Compound; Symmetry; System; Method; Formation energy [eV/atom]
TiSn(BO3)2; R-3; -; r2SCAN+rVV10; -2.55
monoclinic MgAs2; C2/m; -; r2SCAN+rVV10; -0.11
Ta7Ni6; R-3m; -; r²SCAN; -0.27
rhombohedral Ni4Sb3Te5; R3; -; r2SCAN+rVV10; -0.21
orthorhombic RbCN3H4; Pnma; -; r2SCAN+rVV10; -0.40
monoclinic samarium tantalate; C2/c; -; r²SCAN; -3.53
monoclinic Al2InP3; Cc; -; r2SCAN+rVV10; -0.60
orthorhombic Cd3Dy; Cmcm; -; r²SCAN; -0.33
orthorhombic RuWTa3; Cmcm; -; r²SCAN; -0.30
trigonal C5N6; P3221; -; r²SCAN; 0.55
monoclinic SnZnAg2TeS3; Cm; -; r2SCAN+rVV10; -0.39
orthorhombic Zn12NiSc24N12; Amm2; NSP calculation; r²SCAN; -1.21